Calculated properties

With DFT (LDA), we obtain for In2GaAlO6 (P-6m2) (+1.6% uniaxial strain along [0001], other dimensions held) (remark: doubtful) a hole effective mass (harmonic mean over directions) of 1.921 m_e.
With DFT (r2SCAN), we obtain for orthorhombic HfZr3N4 (No. 65) ((010) biaxial strain, ε = +1.6%) a mean density of states in a window of roughly ±0.2 eV centred on E_F of 0.340 states/eV per atom.
With DFT (PBE), we obtain for tetragonal VNbC2 (No. 123) (lattice parameters set to ZrNbC2 values) an elastic Debye temperature θ_D of 662.8 K.
Calculations on trigonal Ge3C (No. 156) with GFN1-xTB (tight binding) yield an isotropic shear modulus μ (Hill approximation) of 30.81 GPa, an E_Hill of 83.40 GPa, a stiffness matrix element C11 of 128.3 GPa, a stiffness matrix element C12 of 83.04 GPa, a stiffness matrix element C13 of 57.22 GPa and a stiffness matrix element C33 of 208.6 GPa.
With DFT (PBEsol), we obtain for tetragonal Mn2ReCSn (No. 123) (+1% biaxial strain parallel to (001), zero out-of-plane strain) a mean density of states in a window of roughly ±0.2 eV centred on E_F of 0.612 states/eV per atom, a spin polarization near the Fermi level of -22.18 %, a largest local spin magnetic moment μ_spin of 1.371 μ_B, a strain energy of 4.548 meV per atom and a mean in-plane stress (negative in compression) of 5.897 GPa.
With RPBE, we obtain for orthorhombic CsKFe4As4 (No. 65) (-2.25% uniaxial strain parallel to [100]) a magnetic moment per atom of 0.35 μB per atom.
With DFT (PBE), we obtain for orthorhombic Ba2Mn2Sb3Bi (No. 71) ((001) biaxial strain, ε = -1.5%) a mean atomic volume of 30.8 Å³/atom.
With PET-MAD-S 1.6 (machine-learned potential), we obtain for Cs3Cl2Br (Immm) a lowest zone-center optical phonon frequency (negative if imaginary) of 37.47 cm^-1.
With LDA (VWN), we obtain for cubic MgCNi3 (No. 221) (at p = 6 GPa) a mean density of states in a window of roughly ±0.2 eV centred on E_F of 0.853 states/eV per atom.
In the lab, TaB2 (P6/mmm) shows a = 3.098 Å (hexagonal) and a density of 12.54 g/cm³. Calculations on AlB2-type TaB2 (P6/mmm) with DFT (PBE) yield an a-axis length of 3.096 angstrom, a unit-cell edge length c of 3.328 angstrom, a ρ_calc of 12.18 g/cm³, a nearest-neighbor distance averaged over all atoms of 2.006 angstrom, a distance from tantalum to the closest atom in its first coordination shell of 2.442 angstrom and a first-shell Ta bond distance (max.) of 2.442 angstrom.
Calculations on VO2(R) with DFT (PBE) yield a magnetic moment per atom of 0.33 μB per atom.
With PET-OMat-S (machine-learned potential), we obtain for tetragonal MnAuNiIn (No. 131) a mean atomic volume of 16.0 Å³/atom.
With DFT (PBEsol), we obtain for monoclinic KCr3O8 (No. 12) (+2% uniaxial strain parallel to [001]) (remark: doubtful: the gap is so narrow that the bands may be inverted) a hole effective mass (harmonic mean over directions) of 2.416 m_e.
Experimentally, unstrained Pt2Si (I4/mmm) has a density of 16.268 g/cm³ (X-ray). Experimentally, unstrained Pt2Si (ZrH2 type, I4/mmm) has a = 3.93, c = 5.92 Å. Calculations on tetragonal Pt2Si ((110) biaxial strain, ε = +1.6%) with DFT (PBE) yield an a-axis length of 3.984 angstrom, a unit-cell edge length c of 6.116 angstrom, a ρ_calc of 14.31 g/cm³, a nearest-neighbor distance averaged over all atoms of 2.511 angstrom, a distance from silicon to the closest atom in its first coordination shell of 2.511 angstrom and a first-shell Si bond distance (max.) of 2.511 angstrom.
Calculations on delta-TaN (No. 225) with PBEsol+SOC yield a density of states at the Fermi level of 0.404 states/eV per atom and a Fermi velocity averaged over the Fermi surface of 9.411 10⁵ m/s.
Calculations on tetragonal NaGa2 (No. 139) with MACE-MPA-0 (machine-learned potential) (remark: doubtful: it relaxed to a cell whose proportions differ from the given one's by over 8%) yield a stiffness matrix element C44 of 14.62 GPa, a ν (Hill average) of 0.339, a longitudinal acoustic velocity (polycrystalline average) of 3.026 km/s, a transverse elastic wave velocity in the polycrystal of 1.495 km/s and an elastic Debye temperature θ_D of 181.2 K.
In experiments on WN (P-6m2), the formation enthalpy is -0.127 eV/atom (δ, WC-type, 298 K). With DFT (r2SCAN), we obtain for delta-WN (No. 187) a formation energy of -0.16 eV atom⁻¹.
With SevenNet-0 (machine-learned potential), we obtain for CoPtNi2Si4 (Pm) (+2.4% biaxial strain in the (001) plane) a mean atomic volume of 13.0 Å³/atom.
With PET-MAD-S 1.6 (machine-learned potential), we obtain for tetragonal RbPb2I5 (No. 140) ((110) biaxial strain, ε = +1.5%) a strain energy of 1.633 meV per atom and a mean in-plane stress (negative in compression) of 0.412 GPa.
With DFT (PBEsol), we obtain for trigonal SnSi3 (No. 156) (at p = 2 GPa) (remark: without LO-TO splitting) an ω_max(Γ) of 471 cm^-1.
With DFT (r2SCAN), we obtain for monoclinic MnZnSb2O7 (No. 5) a magnetic moment per atom of 0.45 μB per atom.
With DFT (r2SCAN), we obtain for tetragonal Mn6AuAlC2 (No. 123) (remark: doubtful: it includes the strain energy of another functional's geometry) a formation energy of -0.17 eV atom⁻¹.
Calculations on hexagonal Cr2SeTe (No. 187) with DFT (PBE) yield a formation energy of -0.14 eV atom⁻¹.
Calculations on orthorhombic PtNiCu2Al4 (No. 25) (shear strain of +2.25% between the [001] and [010] directions) with DFT (r2SCAN) yield a computed E_g of 0.00 eV.